Computed values

MgHg2ZnSe4 [I-4] by r2SCAN => density 6.24 g/cm³, energy above competing phases 16 meV/atom, cohesive energy 2.47 eV/atom
MgAu2Ga2 [P6_3/mmc] by r2SCAN => density 9.44 g/cm³, energy above competing phases 22 meV/atom, cohesive energy 3.20 eV/atom, states at Fermi level 0.37 per eV per atom
Sr2Rh12Sn7 [P-6] by r2SCAN => density 9.55 g/cm³, energy above competing phases 36 meV/atom, cohesive energy 4.83 eV/atom, states at Fermi level 0.61 per eV per atom
Cd2SnSiN4 [Pmn2_1] by r2SCAN => density 6.53 g/cm³, energy above competing phases 118 meV/atom, cohesive energy 3.91 eV/atom
Sc4GeTe4 [Ibam] by r2SCAN+rVV10 => density 5.42 g/cm³, energy above competing phases 119 meV/atom, cohesive energy 4.66 eV/atom, states at Fermi level 0.56 per eV per atom
LiCu5I6 [C2] by r2SCAN+rVV10 => density 5.47 g/cm³, energy above competing phases 31 meV/atom, cohesive energy 2.92 eV/atom
magnesium orthosilicate [Cmc2_1] by r2SCAN => density 3.85 g/cm³, energy above competing phases 208 meV/atom, cohesive energy 5.65 eV/atom; vs observed: Mg2SiO4 (forsterite, Pnma): density = 3.22 g/cm³ (specific gravity)
zinc blende cadmium telluride [F-43m] by r2SCAN+rVV10 => density 5.72 g/cm³, energy above competing phases -292 meV/atom, cohesive energy 2.42 eV/atom; vs observed: density = 5.87 g/cm³ (cubic, 300 K), cohesive energy = 99 kcal/mol (ZnS type, atomization enthalpy at 298 K, thermochemical cycle)
ZrTaC2 [R-3m] by r2SCAN => density 10.26 g/cm³, energy above competing phases -18 meV/atom, cohesive energy 8.09 eV/atom, states at Fermi level 0.27 per eV per atom
DyNiAl [P-62m] by r2SCAN => density 7.72 g/cm³, energy above competing phases 7 meV/atom, states at Fermi level 0.78 per eV per atom
Dy2MgS4 [Fd-3m] by r2SCAN => density 4.60 g/cm³, energy above competing phases 12 meV/atom; vs observed: Dy2MgS4 (MnY2S4 type, Cmc21): density = 5.26 g/cm³ (X-ray)
MnPt5 [P4/mmm] by r2SCAN => density 18.91 g/cm³, energy above competing phases 10 meV/atom, cohesive energy 5.62 eV/atom, states at Fermi level 0.78 per eV per atom
La6MoO12 [R-3] by r2SCAN => density 6.13 g/cm³, energy above competing phases 8 meV/atom, cohesive energy 6.77 eV/atom
B1 scandium mononitride by r2SCAN => density 4.30 g/cm³, energy above competing phases -280 meV/atom, cohesive energy 6.59 eV/atom; vs observed: density = 4.21 g/cm³ (B1), cohesive energy = 6.7 eV per atom (rock-salt)
Ca2MgAl2Si3O12 [P-1] by r2SCAN => density 3.36 g/cm³, energy above competing phases 6 meV/atom, cohesive energy 6.30 eV/atom
Sc3SiS2 [Immm] by r2SCAN => density 3.36 g/cm³, energy above competing phases 10 meV/atom, cohesive energy 5.48 eV/atom, states at Fermi level 0.29 per eV per atom